CHGNet 0.3.0 (machine-learned potential) predicts that the (001) surface plane of TeO2 [P43212, #96] (7.4 Å film) has a surface energy of 0.04 J/m^2.
SevenNet-0 (machine-learned potential) gives the (11-20) surface plane of MgSiN2 [R3m, #160] (4.6 Å film) a surface energy of 1.21 J/m^2.
DFT-PBE gives the (100) surface of InGaPAs [Pmn21] (4.1 Å film) a surface energy of 0.44 J/m^2.
vdW-DF-C09 predicts that the (10-10) surface plane of IrCo3Ni2 [P-3m1, #164] (8.8 Å film) (remark: doubtful: it includes the strain energy of another functional's geometry) has a surface energy of 3.05 J/m^2.
AM05 gives the (100) surface of CrTaO4 [Cmmm] (9.7 Å film) (remark: doubtful: it includes the strain energy of another functional's geometry) a surface energy of 1.53 J/m^2.
DFT (LDA) predicts that the (11-20) surface of BaAlSi [P-6m2] (8.6 Å film) (remark: doubtful: it includes the strain energy of another functional's geometry) has a surface energy of 1.01 J/m^2.
DFT-PBEsol predicts that the (001) surface plane of InGaAlN3 [P21, #4] (14.7 Å film) has a surface energy of 2.02 J/m^2.
rSCAN gives the (110) surface plane of MgLiBi [F-43m, #216] (4.6 Å film) (remark: doubtful: it includes the strain energy of another functional's geometry) a surface energy of 0.13 J/m^2.
EAM (force field) gives the (11-20) surface plane of hcp Re [P63/mmc, #194] (4.1 Å film) a surface energy of 2.96 J/m^2.
DFT-PBEsol predicts that the (010) surface plane of ordered Hf0.4Zr0.2Ti0.4N [Imm2, #44] (6.6 Å film) has a surface energy of 1.55 J/m^2.
DFT-PBEsol gives the (111) surface plane of Ru [Fm-3m, #225] (10.9 Å film) a surface energy of 2.79 J/m^2.
PET-OMAD-S+D3(BJ) (machine-learned potential) predicts that the (001) surface of Ir2SbAsS2 [P21] (5.9 Å film) has a surface energy of 1.82 J/m^2.
MACE-MPA-0 (machine-learned potential) predicts that the (110) surface plane of RuNiCu3 [I4mm, #107] (5.3 Å film) has a surface energy of 1.71 J/m^2.
DFT-PBE predicts that the (11-20) surface of HfSiC2 [R3m] (6.6 Å film) has a surface energy of 1.50 J/m^2.
vdW-DF2 predicts that the (110) surface plane of chalcopyrite In0.5Ga0.5P [I-42d, #122] (8.0 Å film) (remark: doubtful: it includes the strain energy of another functional's geometry) has a surface energy of 0.65 J/m^2.
SevenNet-l3i5 (machine-learned potential) predicts that the (101) surface plane of Bi2O2Se [I4/mmm, #139] (11.1 Å film) has a surface energy of 0.39 J/m^2.
PET-OMat-S (machine-learned potential) gives the (11-20) surface of InGaN2 [P3m1] (10.1 Å film) a surface energy of 1.20 J/m^2.
DFT-r2SCAN gives the (100) surface of WMo3 [C2/m] (4.4 Å film) a surface energy of 2.98 J/m^2.
DFT (LDA) predicts that the (110) surface of MnNiAl2 [P4/mmm] (5.9 Å film) has a surface energy of 2.17 J/m^2.
MACE-MPA-0 (machine-learned potential) predicts that the (001) surface plane of CdSb [Pbca, #61] (8.7 Å film) has a surface energy of 0.26 J/m^2.
DFT-PBEsol gives the (010) surface plane of ordered In0.25Ga0.75As0.75Sb0.25 [Cm, #8] (8.3 Å film) a surface energy of 0.54 J/m^2.
DFT-PBEsol predicts that the (010) surface plane of ordered Zr0.5Ti0.5Si [Pmn21, #31] (13.5 Å film) (remark: doubtful: it includes the strain energy of another functional's geometry) has a surface energy of 2.63 J/m^2.
DFT-r2SCAN predicts that the (10-10) surface plane of YTaC2 [R-3m, #166] (4.7 Å film) has a surface energy of 3.45 J/m^2.
DFT-PBEsol gives the (11-20) surface plane of ZnSiCS [R3m, #160] (6.6 Å film) a surface energy of 1.01 J/m^2.
DFT (LDA) gives the (110) surface of Na2PS3 [C2/m] (11.1 Å film) (remark: doubtful: it includes the strain energy of another functional's geometry) a surface energy of 0.28 J/m^2.
SCAN gives the (001) surface of rock-salt YbS [Fm-3m] (11.3 Å film) (remark: doubtful: it includes the strain energy of another functional's geometry) a surface energy of 0.64 J/m^2.
PET-MAD-S 1.6 (machine-learned potential) predicts that the (11-20) surface of NbZrN2 [P-6m2] (6.1 Å film) has a surface energy of 2.66 J/m^2.
PET-OMat-S (machine-learned potential) predicts that the (11-20) surface plane of Ge3C [P-6m2, #187] (5.4 Å film) has a surface energy of 0.23 J/m^2.
LAK predicts that the (100) surface plane of SrLaGaO4 [I4mm, #107] (9.6 Å film) (remark: doubtful: it includes the strain energy of another functional's geometry) has a surface energy of 1.22 J/m^2.
DFT-PBE predicts that the (11-20) surface plane of Cu2PBr [R3m, #160] (3.6 Å film) has a surface energy of 0.21 J/m^2.
DFT-r2SCAN gives the (100) surface plane of CoFe [Cmmm, #65] (9.9 Å film) (remark: doubtful: it includes the strain energy of another functional's geometry) a surface energy of 2.77 J/m^2.
MACE-MPA-0 (machine-learned potential) gives the (001) surface of rock-salt PbTe [Fm-3m] (12.9 Å film) a surface energy of 0.14 J/m^2.